Computed values

r2SCAN run on Al8Cu in No. 139, (411) slab finished: surface energy = 1.03 J/m²
r2SCAN run on RhSrSi2 in No. 11, (013) slab finished: surface energy = 1.02 J/m²
r2SCAN run on BaNa4Ge2Si10B2O30 in No. 2, (100) slab finished: surface energy = 1.11 J/m²
r2SCAN run on Mg7PbAg16Ge8O32 in No. 82, (101) slab finished: surface energy = 0.69 J/m²
r2SCAN run on CuIn8P7F48 in No. 1, (1-10) slab (remark: perhaps lowered by a distortion) finished: surface energy = 0.12 J/m²
r2SCAN run on C14 Laves phase Au2K in No. 194, (10-13) slab finished: surface energy = 0.46 J/m²
r2SCAN run on CaSrGe in No. 62, (101) slab finished: surface energy = 0.74 J/m²
r2SCAN run on Tl2Pd2Sr in No. 62, (012) slab finished: surface energy = 0.68 J/m²
r2SCAN run on platinum cobaltate in No. 166, (11-20) slab, no spin finished: surface energy = 2.03 J/m²
r2SCAN run on indium fluoride in No. 63, (010) slab finished: surface energy = 0.51 J/m²
r²SCAN+rVV10 run on Ti2HfO in No. 65, (001) slab finished: surface energy = 2.79 J/m²
r²SCAN+rVV10 run on Zn2GeSiAs4 in No. 82, (121) slab finished: surface energy = 0.99 J/m²
r2SCAN run on TaNb4W4 in I4/mmm, (301) surface finished: surface energy = 2.82 J/m²
r²SCAN+U+rVV10 run on CuNa3F6 in No. 148, (11-20) slab finished: surface energy = 0.56 J/m²
r²SCAN+rVV10 run on C14 Os2Y, (0001) slab finished: surface energy = 2.54 J/m²
r²SCAN+rVV10 run on Rb3GeSe3 in C2/c, (11-1) surface finished: surface energy = 0.33 J/m²
r²SCAN+rVV10 run on BeAg2GeSe4 in No. 82, (101) slab finished: surface energy = 0.50 J/m²
r2SCAN run on Zn15MgGe16As8P24 in No. 1, (112) slab finished: surface energy = 0.82 J/m²
r2SCAN run on perovskite RhScO3, (102) slab finished: surface energy = 1.93 J/m²
r2SCAN run on Al3GeCN3 in No. 6, (011) slab (remark: may be polar) finished: surface energy = 2.46 J/m²
r2SCAN run on Y4Si3 in I-43d, (211) surface finished: surface energy = 1.34 J/m²
r2SCAN run on fcc cadmium, (100) slab finished: surface energy = 0.67 J/m²; vs measured: Cd (phase not stated): mean surface energy 0.67 J/m² (573 K)
r2SCAN run on CaZn15Si8O40 in P1, (20-1) surface finished: surface energy = 0.69 J/m²
r²SCAN+U run on Fe8AsO32P7 in No. 1, (100) slab finished: surface energy = 0.59 J/m²